DFT results

Pt<sub>6</sub>PdAl (No. 123); r²SCAN; length of lattice vector a: 3.914 Å; cell length c: 7.802 Å
Sr3Ni3Ga4 (R3m); r²SCAN; length of lattice vector a: 10.31 Å; cell length c: 6.941 Å; volumetric mass density: 5.597 g/cm3; avg. NN distance r<sub>NN</sub>: 2.588 Å; separation of the closest pair of atoms: 2.349 Å
Al<sub>4</sub>CO<sub>4</sub> (No. 36), As at the C position, 1 in 6; r²SCAN; length of lattice vector a: 5.819 Å; b lattice parameter: 8.610 Å; cell length c: 9.255 Å; doped-site bond distance d<sub>avg</sub>, averaged over the 4 nearest neighbours: 2.320 Å; ΔV/V (per-atom volumes): 4.062 %
MoRuCoSi<sub>3</sub> (No. 160), As at the Si position (next to 4 Co and 6 Si), 1 in 18; r²SCAN; length of lattice vector a: 3.906 Å; cell length c: 39.73 Å; doped-site bond distance d<sub>avg</sub>, averaged over the 10 nearest neighbours: 2.620 Å; ΔV/V (per-atom volumes): 0.668 %
Y<sub>3</sub>Sc<sub>5</sub>N<sub>8</sub> (No. 12), P at the N position (site 1 of 4), 1 in 16; r²SCAN; length of lattice vector a: 21.76 Å; b lattice parameter: 3.339 Å; cell length c: 5.792 Å; doped-site bond distance d<sub>avg</sub>, averaged over the 6 nearest neighbours: 2.491 Å; ΔV/V (per-atom volumes): 3.835 %
Zr<sub>2</sub>NiSi<sub>3</sub> (No. 69), Ta at the Zr position (next to 2 Ni and 10 Si), 1 in 8; r²SCAN; length of lattice vector a: 7.310 Å; b lattice parameter: 7.688 Å; cell length c: 13.32 Å; doped-site bond distance d<sub>avg</sub>, averaged over the 12 nearest neighbours: 2.877 Å; ΔV/V (per-atom volumes): -1.488 %
ordered Hf<sub>0.875</sub>Ti<sub>0.125</sub>C (No. 12), Zr at the Hf position (site 4 of 4), 1 in 14; r²SCAN; length of lattice vector a: 11.30 Å; b lattice parameter: 6.524 Å; cell length c: 5.647 Å; doped-site bond distance d<sub>avg</sub>, averaged over the 6 nearest neighbours: 2.319 Å; ΔV/V (per-atom volumes): 0.303 %
AgGa2Al5 (C2/m); r²SCAN; length of lattice vector a: 7.994 Å; b lattice parameter: 8.111 Å; cell length c: 5.673 Å
Li<sub>2</sub>CrF<sub>6</sub> (No. 136); r²SCAN; length of lattice vector a: 4.560 Å; cell length c: 8.817 Å
Ag<sub>10</sub>In<sub>3</sub>SnSb<sub>2</sub> (No. 6); r²SCAN; length of lattice vector a: 8.507 Å; b lattice parameter: 4.288 Å; cell length c: 9.266 Å
Heusler ScPd<sub>2</sub>Al; r²SCAN; length of lattice vector a: 6.343 Å
Y<sub>2</sub>Sc<sub>3</sub>AlN<sub>6</sub> (No. 5), Ga at the Sc position (site 2 of 3), 1 in 9; r²SCAN; length of lattice vector a: 5.586 Å; b lattice parameter: 9.812 Å; cell length c: 5.577 Å; doped-site bond distance d<sub>avg</sub>, averaged over the 6 nearest neighbours: 2.352 Å; ΔV/V (per-atom volumes): -0.289 %